Simulation summary

Compound; Space group; System; measured; Method; Remark; Result
Sc6IrAs2; P-62m; (10-10) surface, 19.0 Å film; -; BEEF-vdW; doubtful: it includes the strain energy of another functional's geometry; surface energy γ 0.94 J m-2
orthorhombic ZrSnSe4; No. 36; 2D form, 1 layer; -; r2SCAN+D3(BJ); -; "mean NN distance 2.557 Å; vertical height h between the lowest and highest atoms 7.124 Å; a-axis lattice constant 3.804 Å; b lattice parameter 10.86 Å"
Zr3TiO8; I-42m; neutral Ti-on-Zr antisite (8-fold site), 24-atom cell; -; DFT-r2SCAN; -; "average outward movement of the atoms coordinating the defect site -0.064 Å; maximum host-atom displacement 0.094 Å"
chalcopyrite AgAlS2; -; neutral Al-site vacancy, 40-atom cell; -; r2SCAN+D4; doubtful: the moment doesn't fit the electron count, so bands are partly filled on this k-mesh; "net μ_spin per cell 0.745 μB; largest on-site spin moment 0.067 μB"
hexagonal HfGe2 (0001) surface; No. 180; 7.0 Å film; bulk HfGe2 (Cmcm): band gap 0 eV (a metal, no gap); HSEsol; -; calculated band gap Eg 0.00 eV
rhombohedral Pb3Sn2Se4Te; No. 160; -; -; r2SCAN+rVV10; doubtful: it includes the strain energy of another functional's geometry; formation energy from the elements -0.53 eV/atom
monoclinic Ta2Nb3Te4; No. 8; -; -; DFT-PBEsol; -; bulk modulus 103 GPa
cubic VFeCoGa; No. 216; Ga-site Ge, 25% Ge; -; DFT-r2SCAN; doubtful; "a-axis lattice constant 5.713 Å; average distance from the dopant site to its 8 nearest neighbors 2.465 Å; relative change in mean atomic volume 0.337 %"
tetragonal SrHfO3; I4/mcm; Te substituting for Hf, 25% Te; undoped SrHfO3 (cubic perovskite, Pm-3m): band gap 6.1 eV; rev-vdW-DF2; doubtful: the cell's symmetry or starting geometry may have kept it from a lower structure; "calculated width of the largest electronic gap close to EF 2.355 eV; calculated HOMO-LUMO energy gap ΔEHL 2.355 eV"
Cu3P2O8; R3; neutral H interstitial, 26-atom cell; -; r2SCAN+rVV10; not the ground state; "net μ_spin per cell 5 μB; largest on-site spin moment 0.640 μB"
orthorhombic SrInP (100) surface; No. 62; 11.1 Å film; -; DFT (LDA); -; surface energy γ 0.94 J m-2
orthorhombic La2Rh3PtP4; No. 21; Rh-site Au (4-fold site), 1 in 9; -; optB88-vdW; -; DOS near EF (about ±0.4 eV) 0.428 states/eV per atom
Rh3Al4; R-3m; (0001) surface, 6.7 Å film; -; DFT-r2SCAN; -; "mean NN distance 2.499 Å; film thickness t from the outermost nuclear positions 4.971 Å; smallest interatomic separation 2.486 Å"
monoclinic KHO; No. 14; neutral He interstitial defect, 24-atom cell, from the pure elements; -; mBEEF; doubtful: it includes the strain energy of another functional's geometry; defect formation energy 0.49 eV
orthorhombic Sr2In3; No. 43; -; -; DFT-PBEsol; -; calculated band gap Eg 0.00 eV
Sc3InN4; Cmmm; neutral In-on-Sc antisite (site 3 of 3), 32-atom cell, from the pure elements; -; OFR2; doubtful: it includes the strain energy of another functional's geometry; defect formation energy 4.41 eV